First-principles data

Crystal & Case & Functional & Distance of the platinum atom from its nominal lattice position [angstrom] \\
\hline
3C-SiC & $\mathrm{Pt_{C}}$, defect charge of +2 & r2SCAN & 0.01 \\